r2SCAN predicts that Y₃Ru₂Ge₃ (Cmcm, No. 63) has an absorption of a small sphere in water (400 to 700 nm) of 14 μm²/μm³ and an absorption of a small sphere in water (700 to 1350 nm) of 5.5 μm²/μm³.
r2SCAN gives Th₂PbC (R3̄m, No. 166) an absorption of a small sphere in water (400 to 700 nm) of 16 μm²/μm³ and an absorption of a small sphere in water (700 to 1350 nm) of 5.4 μm²/μm³.
r2SCAN predicts that Zr₂PtIn (P4/mmm, No. 123) has an absorption of a small sphere in water (400 to 700 nm) of 16 μm²/μm³ and an absorption of a small sphere in water (700 to 1350 nm) of 6.5 μm²/μm³.
r2SCAN predicts that Au₅In₄ (C2/m, No. 12) has an absorption of a small sphere in water (400 to 700 nm) of 12 μm²/μm³ and an absorption of a small sphere in water (700 to 1350 nm) of 2.5 μm²/μm³.
r2SCAN gives HfNbAl₆ (P4/mmm, No. 123) an absorption of a small sphere in water (400 to 700 nm) of 7.6 μm²/μm³ and an absorption of a small sphere in water (700 to 1350 nm) of 3.6 μm²/μm³.
r2SCAN predicts that SrPdPtGa2 (P4/nmm) has an absorption of a small sphere in water (400 to 700 nm) of 32 μm²/μm³ and an absorption of a small sphere in water (700 to 1350 nm) of 3.9 μm²/μm³.
r2SCAN predicts that Nb₂WB₂ (P4/mbm, No. 127) has an absorption of a small sphere in water (400 to 700 nm) of 11 μm²/μm³ and an absorption of a small sphere in water (700 to 1350 nm) of 4.0 μm²/μm³.
r2SCAN predicts that Zr₂PdZn (P4/mmm, No. 123) has an absorption of a small sphere in water (400 to 700 nm) of 21 μm²/μm³ and an absorption of a small sphere in water (700 to 1350 nm) of 5.3 μm²/μm³.
r2SCAN gives VWMo (Amm2, No. 38) an absorption of a small sphere in water (400 to 700 nm) of 11 μm²/μm³ and an absorption of a small sphere in water (700 to 1350 nm) of 3.9 μm²/μm³.
r2SCAN gives Sr2MgIr4Ga3 (P-4m2) an absorption of a small sphere in water (400 to 700 nm) of 16 μm²/μm³ and an absorption of a small sphere in water (700 to 1350 nm) of 5.8 μm²/μm³.
r2SCAN gives Pd₃RhTe₆ (R3, No. 146) an absorption of a small sphere in water (400 to 700 nm) of 18 μm²/μm³ and an absorption of a small sphere in water (700 to 1350 nm) of 5.8 μm²/μm³.
r2SCAN predicts that BaAu₃Zn₂ (Cmcm, No. 63) has an absorption of a small sphere in water (400 to 700 nm) of 23 μm²/μm³ and an absorption of a small sphere in water (700 to 1350 nm) of 4.6 μm²/μm³.
r2SCAN predicts that Ti4VSi3 (I4/mcm) has an absorption of a small sphere in water (400 to 700 nm) of 13 μm²/μm³ and an absorption of a small sphere in water (700 to 1350 nm) of 5.8 μm²/μm³.
r2SCAN gives Mo2Rh9Cu (P4/mmm) an absorption of a small sphere in water (400 to 700 nm) of 6.2 μm²/μm³ and an absorption of a small sphere in water (700 to 1350 nm) of 1.9 μm²/μm³.
r2SCAN gives MoPd₂Au₂ (P3̄m1, No. 164) an absorption of a small sphere in water (400 to 700 nm) of 14 μm²/μm³ and an absorption of a small sphere in water (700 to 1350 nm) of 3.3 μm²/μm³.
r2SCAN predicts that WMnCo (Imma, No. 74) has an absorption of a small sphere in water (400 to 700 nm) of 9.0 μm²/μm³ and an absorption of a small sphere in water (700 to 1350 nm) of 3.0 μm²/μm³.
r2SCAN predicts that NdIrIn₂ (Cmcm, No. 63) has an absorption of a small sphere in water (400 to 700 nm) of 13 μm²/μm³ and an absorption of a small sphere in water (700 to 1350 nm) of 6.0 μm²/μm³.
r2SCAN gives Hf₆Pd₇Ga₁₆ (Fm3̄m, No. 225) an absorption of a small sphere in water (400 to 700 nm) of 12 μm²/μm³ and an absorption of a small sphere in water (700 to 1350 nm) of 3.5 μm²/μm³.
r2SCAN+rVV10 gives Ag₄Sn₃Te₈ (R3̄m, No. 166) an absorption of a small sphere in water (400 to 700 nm) of 7.4 μm²/μm³ and an absorption of a small sphere in water (700 to 1350 nm) of 7.4 μm²/μm³.
r2SCAN predicts that Ru₅Ir₃ (Cmmm, No. 65) has an absorption of a small sphere in water (400 to 700 nm) of 6.1 μm²/μm³ and an absorption of a small sphere in water (700 to 1350 nm) of 2.0 μm²/μm³.
r2SCAN+rVV10 gives Y₄RhTe₂S (P2/m, No. 10) an absorption of a small sphere in water (400 to 700 nm) of 12 μm²/μm³ and an absorption of a small sphere in water (700 to 1350 nm) of 13 μm²/μm³.
r2SCAN gives Tm₂Cu₂In (P4/mbm, No. 127) an absorption of a small sphere in water (400 to 700 nm) of 21 μm²/μm³ and an absorption of a small sphere in water (700 to 1350 nm) of 5.1 μm²/μm³.
r2SCAN predicts that shandite-type Ni3Pb2Se2 (R-3m) has an absorption of a small sphere in water (400 to 700 nm) of 14 μm²/μm³ and an absorption of a small sphere in water (700 to 1350 nm) of 5.8 μm²/μm³.
r2SCAN predicts that YRhSbO (P4/nmm, No. 129) has an absorption of a small sphere in water (400 to 700 nm) of 14 μm²/μm³ and an absorption of a small sphere in water (700 to 1350 nm) of 6.9 μm²/μm³.
r2SCAN predicts that Y3Ni3Cu (Cmcm) has an absorption of a small sphere in water (400 to 700 nm) of 16 μm²/μm³ and an absorption of a small sphere in water (700 to 1350 nm) of 5.2 μm²/μm³.
r2SCAN predicts that La₆Ir₃Au₂ (C2/m, No. 12) has an absorption of a small sphere in water (400 to 700 nm) of 19 μm²/μm³ and an absorption of a small sphere in water (700 to 1350 nm) of 5.8 μm²/μm³.
r2SCAN predicts that Cu₆Au₅Zn (Immm, No. 71) has an absorption of a small sphere in water (400 to 700 nm) of 30 μm²/μm³ and an absorption of a small sphere in water (700 to 1350 nm) of 0.99 μm²/μm³.
r2SCAN gives Tm₃Ni₆Al₂ (Im3̄m, No. 229) an absorption of a small sphere in water (400 to 700 nm) of 18 μm²/μm³ and an absorption of a small sphere in water (700 to 1350 nm) of 4.9 μm²/μm³.
r2SCAN predicts that CaOs₄Si₂ (Cmmm, No. 65) has an absorption of a small sphere in water (400 to 700 nm) of 5.8 μm²/μm³ and an absorption of a small sphere in water (700 to 1350 nm) of 1.8 μm²/μm³.
r2SCAN predicts that Y₂AgZn₄Ga₃ (P4̄m2, No. 115) has an absorption of a small sphere in water (400 to 700 nm) of 16 μm²/μm³ and an absorption of a small sphere in water (700 to 1350 nm) of 6.2 μm²/μm³.
r2SCAN gives CuSnP (P6̄m2, No. 187) an absorption of a small sphere in water (400 to 700 nm) of 7.6 μm²/μm³ and an absorption of a small sphere in water (700 to 1350 nm) of 4.1 μm²/μm³.
r2SCAN gives Co₄Ni (I4/m, No. 87) an absorption of a small sphere in water (400 to 700 nm) of 13 μm²/μm³ and an absorption of a small sphere in water (700 to 1350 nm) of 3.6 μm²/μm³.